First-principles data

The (11-20) face of ordered Ga0.5Al0.5N (R3m, #160) (film thickness 9.4 Å) was studied in DFT-PBEsol, where its E_vac − E_CBM equals 3.70 eV.